DFT results

compound	system	functional	remark	electron Schottky barrier height with polarization pointing away from the interface [eV]	Schottky barrier for electrons ΦBn (P toward the contact) [eV]	hole barrier height for polarization directed away from the interface [eV]	hole SBH at the interface on the head side of the polarization vector [eV]
shorted parallel-plate capacitor made of (0001)-oriented WZ Al0.67Sc0.33N and (111)-oriented, titanium-terminated TiN electrodes	d = 8 cation planes, chain-ordered alloy, rock-salt TiN strained to the film, ideal abrupt interfaces, one domain, Mo for the metal of the first electrode plane at the top interface, polarized away from the top interface	PBEsol on r2SCAN+rVV10 geometries	the same calculation in HSE06 missed its lab check; the electrode is strained by up to 5.6%; an electrode reconstructed	0.67	1.42	2.21	1.46
a shorted capacitor of wurtzite Al0.75Y0.25N (0001) between Zr-ended ZrN(111) electrodes	8 cation planes thick, ordered alloy with zigzag chains of the rarer cation, rock-salt ZrN strained to fit the film, abrupt single-domain model	r2SCAN+rVV10	the same calculation in HSE06 missed its lab check; carriers spilled into the film in r2SCAN+rVV10, so barriers and fields reflect a pinned band edge, not the interface	-0.48	1.30	3.76	1.97
(001)-oriented polar orthorhombic ZrO2 (space group Pca2_1) between short-circuited titanium-terminated TiB2(0001) electrodes	MFM stack with abrupt interfaces, single-domain FE of 8 cation layers, AlB2-type TiB2 strained to the FE lattice, P counted from nonpolar cubic fluorite	r2SCAN+rVV10	the same calculation in HSE06 missed its lab check; the film became distorted at an interface	0.77	0.40	3.64	4.01
shorted MFM capacitor with a Pca21 HfO2(001) ferroelectric layer and SrVO3(001) electrodes (VO2 termination)	8 cation layers thick, cubic perovskite SrVO3 electrodes strained to the film, abrupt single-domain model, P relative to cubic fluorite	r2SCAN+rVV10	the same calculation in HSE06 missed its lab check; the electrode is strained by up to 7.2%; an electrode reconstructed; sensitive to spin	2.39	3.25	2.61	1.75
wurtzite AlN(0001) capacitor with short-circuited Pt(111) electrodes	8 cation planes thick, fcc Pt strained to fit the film, abrupt single-domain model, with 1 N removed and 1 O added for each outermost cation at its top interface, polarized away from the top interface	r2SCAN+rVV10	the same calculation in HSE06 missed its lab check; an electrode reconstructed	2.78	3.48	2.17	1.47
a shorted capacitor of polar (Pca21) Hf0.5Zr0.5O2 (001) between Ti-ended TiN(111) electrodes	8 cation planes thick, ordered alloy, rock-salt TiN strained to fit the film, abrupt single-domain model, polarization counted from cubic fluorite, with 1/2 O removed and 1/2 F added for each outermost cation at its top interface, polarized toward the top interface	r2SCAN+rVV10	the same calculation in HSE06 missed its lab check	0.92	0.77	3.69	3.84
tetragonal P4mm BaTiO3(001) ferroelectric capacitor with Pt(001) electrodes under short-circuit boundary conditions	17 cation layers with TiO2 termination, fcc Pt coherently strained to the film in-plane, ideal abrupt interfaces, single domain, full Sn substitution of the outermost cation plane at the top interface, polarization directed away from the bottom interface	HSE06 band edges on the r2SCAN+rVV10 line-up	this method missed its lab check	0.89	2.03	2.47	1.33
shorted parallel-plate capacitor made of (0001)-oriented WZ ZnO and (111)-oriented, nitrogen-terminated VN electrodes	film: 8 cation layers, single domain, electrodes: cubic (B1) VN strained to film, interfaces: abrupt	RPBE on r2SCAN+rVV10 geometries	the same calculation in HSE06 missed its lab check; an electrode reconstructed; a band edge is near the Fermi level in r2SCAN+rVV10, so carriers may spill into the film	0.88	0.18	0.04	0.74
wurtzite Al0.67Sc0.33N(0001) capacitor with short-circuited Mo(110) electrodes	8 cation planes thick, ordered alloy with zigzag chains of the rarer cation, bcc Mo strained to fit the film, single domain, with 1/3 O added for each outermost cation at its top interface, polarized toward the top interface	r2SCAN+rVV10	the same calculation in HSE06 missed its lab check; an interface reacted	0.98	1.25	2.33	2.06
shorted capacitor of wurtzite Al0.67Sc0.33N (0001) on Ti-ended TiN(111) and under W(110)	8 cation planes thick, ordered alloy with zigzag chains of the rarer cation, rock-salt TiN and bcc W strained to fit the film, abrupt single-domain model, polarized away from the top interface	PBEsol with a finer k-mesh on r2SCAN+rVV10 geometries	the same calculation in HSE06 missed its lab check; the bottom electrode is strained by up to 5.6%	0.81	1.51	2.09	1.39
wurtzite ZnO(0001) capacitor with short-circuited Mo(110) electrodes	8 cation monolayers thick, bcc molybdenum strained to fit the film, single domain	RPBE on r2SCAN+rVV10 geometries	the same calculation in HSE06 missed its lab check; an interface reacted; carriers spilled into the film in r2SCAN+rVV10, so barriers and fields reflect a pinned band edge, not the interface	-0.73	-0.67	1.64	1.58
shorted metal-ferroelectric-metal structure of Pca2_1 ZrO2(001) with Re(0001) as top and bottom electrodes	8 cation layers thick, hcp Re strained to match the film, abrupt interfaces, single domain, polarization relative to cubic fluorite	r2SCAN+rVV10	the same calculation in HSE06 missed its lab check; the electrode is strained by up to 6.0%	1.40	2.30	3.04	2.14
shorted metal-ferroelectric-metal structure of Pca2_1 ZrO2(001) with Cr(110) as top and bottom electrodes	t = 8 cation planes, Cr (bcc) strained to film, abrupt, single-domain, P relative to Fm-3m fluorite	HSE06 band edges on the r2SCAN+rVV10 line-up	this method missed its lab check	1.77	1.58	3.80	3.99
a shorted capacitor of tetragonal (P4mm) BaTiO3 (001) between Cr(001) electrodes	16 cation planes thick, ending in TiO2 below and BaO above, bcc Cr strained to fit the film, abrupt single-domain model, polarized away from the top interface, reached by spontaneous reversal from the opposite polarity	LDA on r2SCAN+rVV10 geometries	the same calculation in HSE06 missed its lab check; carriers spilled into the film in r2SCAN+rVV10, so barriers and fields reflect a pinned band edge, not the interface; electrons in the film probably pin an interface's barrier	-0.52	0.00	2.31	1.78
(001)-oriented polar orthorhombic Hf0.5Zr0.5O2 (space group Pca2_1) between short-circuited oxygen-terminated IrO2(100) electrodes	8 cation planes thick, ordered alloy, rutile IrO2 strained to fit the film, abrupt single-domain model, polarization counted from cubic fluorite, with 1/2 O added for each outermost cation at its top interface, polarized toward the top interface, reached by spontaneous reversal from the opposite polarity	TASK on r2SCAN+rVV10 geometries	the same calculation in HSE06 missed its lab check	4.33	3.22	1.00	2.11
(001)-oriented polar orthorhombic HfO2 (space group Pca2_1) between short-circuited titanium-terminated TiN(111) electrodes	8 cation planes thick, rock-salt TiN strained to fit the film, abrupt single-domain model, polarization counted from cubic fluorite, with 1/2 O removed and 1/2 N added for each outermost cation at its top interface, polarized toward the top interface	PBEsol with a finer k-mesh on r2SCAN+rVV10 geometries	the same calculation in HSE06 missed its lab check; a band edge is near the Fermi level in r2SCAN+rVV10, so carriers may spill into the film; electrons in the film probably pin an interface's barrier	0.87	0.27	3.47	4.07